First-principles data

Q: What does r²SCAN give for one H atom captured in an O vacancy in a-InGaZnO_x (In:Ga:Zn = 2:1:3) (charge -1, with H bonded to Zn at 1.61 Å, Zn at 1.80 Å, and 2.76 Å from the nearest O) (remark: a learned potential made the glass; this method's wavenumbers just missed their lab check)?
A: The highest hydrogen mode frequency, harmonic is 1614 cm-1 and the net Bader charge of H is -0.43 e.

Q: What does harmonic transition-state theory on r2SCAN+rVV10//rev-vdW-DF2 give for the reaction cyclo[CH2CH2CH2CH2CH2CH2]* → cyclo[CH2CH2CH2CH2CH2CH]* + H* on Al-terminated γ-TiAl(110) (remark: the same calculation in rev-vdW-DF2 missed its lab check on barriers; the slab's lower magnetic state isn't used)?
A: The log10 of the forward rate constant in s⁻¹ at 200 °C is -2.2, the log10 of the forward rate constant in s⁻¹ at 300 °C is 0.3, the log10 of the forward rate constant in s⁻¹ at 400 °C is 2.1 and the log10 of the reaction probability per gas-surface collision at 300 °C is -11.8.

Q: What does scalar-relativistic PBE0 give for the bromine–silver neutral-atom pair in isolation (lowest electronic state found, relative to the separate atoms) (remark: not checked against measurements)?
A: The V(r = 2.2 Å) is -2.606 eV.

Q: What does HSE06-D3(BJ)//r2SCAN+rVV10 give for the ligand transfer F* + AlCl(CH3)2 → Cl* + AlF(CH3)2, which hands Cl to a top Hf atom (originally bonded to 5 F and 3 O) on fluorinated m-HfO2(-111) with 18.3 F/nm² (1.31 nm² cell) (remark: r2SCAN+rVV10 missed its lab check on barriers; a lower path may exist; the ligand ends on another atom; the starting site has a lower form; the surface is metastable, as it has a lower form)?
A: The highest overall barrier between any state and a later state, with the desorption step counted is 1.59 eV.